Relaxed structures from a DFT study of Cu substituting for Al at the Σ7 (321)[-111] symmetric tilt grain boundary in CsCl-type NiAl

They can include metastable forms and reference structures, such as a clean host or a free molecule. Learned potentials proposed many of the starting structures, and made any amorphous part.

A bicrystal and its third vector (Al101CuNi102), relaxed in r2SCAN:
204
Lattice="8.267 -6.1864 0.0033 6.6136 6.1864 0.005 0.0149 0.0057 26.4618" pbc="T T T"
Ni 4.887 -1.067 0.617
Ni 9.847 -1.064 0.627
Al 2.411 -1.023 0.621
Al 7.372 -1.022 0.622
Al 12.333 -1.02 0.63
Ni 6.54 5.12 0.624
Al 7.394 -4.944 1.093
Al 4.088 1.24 1.085
Al 9.048 1.242 1.091
Ni 1.605 1.286 1.193
Ni 6.564 1.285 1.197
Ni 11.525 1.287 1.2
Ni 6.43 -2.779 2.074
Ni 11.388 -2.783 2.074
Al 3.996 -2.745 2.138
Al 8.954 -2.745 2.136
Al 5.648 3.441 2.14
Ni 8.084 3.407 2.078
Al 0.764 -0.501 2.797
Ni 3.259 -0.473 2.773
Al 5.724 -0.503 2.796
Ni 8.22 -0.475 2.776
Al 10.684 -0.502 2.804
Ni 13.18 -0.473 2.786
Ni 8.143 -4.511 3.53
Ni 4.834 1.673 3.527
Ni 9.794 1.674 3.531
Al 2.367 1.669 3.557
Al 7.327 1.67 3.56
Al 12.289 1.671 3.564
Al 7.342 -2.29 4.321
Al 12.301 -2.291 4.323
Al 8.995 3.898 4.326
Ni 4.877 -2.297 4.366
Ni 9.839 -2.3 4.365
Ni 6.528 3.891 4.367
Ni 1.574 -0.082 5.073
Al 4.05 -0.083 5.087
Ni 6.536 -0.089 5.072
Al 9.011 -0.084 5.09
Ni 11.494 -0.089 5.077
Al 13.972 -0.08 5.101
Ni 6.527 -4.056 5.866
Al 9.001 -4.072 5.873
Ni 3.216 2.124 5.858
Al 5.693 2.11 5.86
Ni 8.176 2.124 5.864
Al 10.653 2.109 5.862
Ni 3.249 -1.867 6.611
Ni 8.202 -1.867 6.61
Al 10.673 -1.853 6.641
Al 5.719 -1.846 6.647
Ni 4.898 4.313 6.61
Al 7.37 4.339 6.638
Al 12.285 0.352 7.347
Ni 8.137 -5.838 7.403
Ni 4.825 0.347 7.394
Ni 9.787 0.338 7.403
Al 2.365 0.358 7.357
Al 7.321 0.352 7.354
Ni 4.869 -3.591 8.175
Al 7.354 -3.618 8.159
Ni 9.83 -3.578 8.209
Al 4.04 2.56 8.151
Ni 6.523 2.603 8.186
Al 9.005 2.562 8.151
Ni 11.564 -1.43 8.911
Ni 8.257 4.763 8.912
Al 4.093 -1.391 8.974
Ni 6.601 -1.412 8.957
Al 9.043 -1.391 8.974
Al 5.741 4.791 8.972
Al 8.964 -5.452 9.643
Al 10.616 0.731 9.63
Ni 3.119 0.779 9.616
Al 5.648 0.753 9.62
Ni 8.075 0.786 9.601
Ni 13.037 0.766 9.599
Al 5.753 -3.106 10.449
Ni 8.24 -3.148 10.434
Ni 4.909 3.034 10.416
Ni 9.883 3.039 10.416
Al 10.694 -3.048 10.51
Al 7.39 3.12 10.478
Al 2.484 -1.013 11.398
Al 12.413 -1.013 11.418
Al 7.499 -1.022 11.465
Ni 5.058 -0.98 11.59
Al 7.381 -4.983 11.716
Al 4.069 1.198 11.744
Ni 6.553 1.238 11.716
Al 9.042 1.202 11.719
Ni 1.605 1.253 11.738
Ni 11.517 1.252 11.726
Ni 6.715 5.232 11.845
Ni 10.023 -0.964 11.946
Al 4.099 -2.903 12.735
Ni 6.602 -2.964 12.756
Ni 11.592 -2.961 12.807
Al 5.751 3.247 12.753
Ni 8.285 3.222 12.778
Al 9.045 -2.976 12.854
Ni 8.315 -5.165 13.84
Al 12.464 1.03 13.857
Al 2.515 1.098 13.912
Ni 5.032 1.093 13.863
Al 7.51 1.055 13.856
Ni 10 1.086 13.856
Al 5.826 -1.208 14.264
Al 7.498 4.959 14.309
Ni 13.286 -1.258 14.424
Ni 3.362 -1.243 14.434
Ni 8.288 -1.216 14.365
Al 10.772 -1.25 14.369
Ni 6.831 -3.384 15.26
Cu 9.295 -3.408 15.315
Ni 3.575 2.828 15.29
Ni 8.478 2.805 15.3
Al 5.961 2.771 15.371
Al 10.92 2.777 15.351
Ni 1.703 0.458 16.036
Al 4.205 0.526 16.029
Ni 6.669 0.482 16.003
Al 9.167 0.521 16.023
Ni 11.63 0.497 16.01
Al 14.14 0.541 16.027
Ni 5.12 -1.651 16.738
Al 7.604 -1.673 16.73
Al 2.615 -1.652 16.784
Ni 10.067 -1.639 16.789
Al 12.536 -1.637 16.79
Ni 6.76 4.533 16.764
Al 5.908 -3.871 17.521
Al 2.569 2.317 17.48
Al 7.557 2.305 17.544
Ni 8.367 -3.877 17.581
Ni 5.056 2.321 17.584
Ni 10.027 2.319 17.578
Al 0.918 0.099 18.327
Ni 3.389 0.119 18.296
Al 5.882 0.103 18.311
Ni 8.353 0.094 18.288
Al 10.84 0.102 18.318
Ni 13.32 0.115 18.296
Al 4.243 -2.086 19.071
Ni 6.723 -2.104 19.051
Al 9.199 -2.091 19.078
Ni 11.671 -2.115 19.074
Al 5.892 4.097 19.086
Ni 8.371 4.076 19.085
Al 7.53 -4.311 19.843
Ni 10.004 -4.291 19.815
Ni 6.688 1.89 19.826
Ni 11.652 1.894 19.82
Al 4.217 1.873 19.853
Al 9.179 1.866 19.853
Al 2.606 -0.334 20.565
Ni 5.097 -0.319 20.612
Al 7.565 -0.337 20.561
Ni 10.059 -0.323 20.629
Al 12.525 -0.336 20.569
Ni 6.751 5.866 20.627
Ni 8.372 -2.582 21.405
Al 5.893 -2.537 21.354
Al 10.851 -2.541 21.369
Ni 5.062 3.605 21.411
Al 7.543 3.645 21.37
Ni 10.026 3.605 21.406
Ni 6.638 -4.739 22.116
Ni 3.33 1.445 22.133
Ni 8.29 1.443 22.132
Al 9.16 -4.772 22.184
Al 5.85 1.412 22.187
Al 10.812 1.414 22.184
Ni 1.86 -0.761 22.817
Ni 6.821 -0.765 22.817
Ni 11.78 -0.761 22.824
Al 4.282 -0.714 22.846
Al 9.241 -0.711 22.85
Al 5.934 5.478 22.857
Ni 5.025 -3.013 23.623
Ni 9.984 -3.012 23.633
Ni 6.676 3.171 23.635
Al 7.508 -3.118 23.701
Al 4.199 3.077 23.703
Al 9.161 3.075 23.703
Al 2.465 1.035 24.638
Al 7.431 1.033 24.634
Al 12.393 1.034 24.632
Ni 3.377 -1.234 24.941
Al 5.865 -1.189 24.939
Ni 8.337 -1.237 24.942
Al 10.825 -1.187 24.948
Al 7.517 4.998 24.944
Ni 13.296 -1.236 24.951
Ni 8.169 -5.225 25.118
Ni 4.865 0.967 25.079
Ni 9.825 0.966 25.095
Ni 6.621 -3.199 26.012
Al 9.152 -3.228 25.984
Ni 3.317 2.988 26.012
Al 5.844 2.954 25.981
Ni 8.275 2.987 26.014
Al 10.805 2.956 25.98
